Calculated properties

With DD-RSH-CAM, we obtain for a substitutional Ni impurity at the As site (Ni_{As}) in α-As2Te3 (4i lattice site, nearest-neighbour shell of 6 Te atoms, mean separation 2.88 Å) (remark: this charge state isn't settled) a d_NN(Ni–Te) at q = -1 of 2.75 Å and a Ni dopant offset from the lattice site at q = -1 of 0.12 Å. With DD-RSH-CAM, we obtain for Ni at an interstitial site (Ni_{i}) in rhombohedral Bi2Te3 (R-3m, rhombohedral) (remark: this charge state isn't settled) a d_NN(Ni–Te) at q = +2 of 2.62 Å.